1. Ti2RhC(11-20) slab [R-3m], 5.9 Å thick film: HSE12 work function 3.4 eV
2. TaPt(110) slab [Cmcm], 10.8 Å thick film: DFT-PBEsol work function 4.3 eV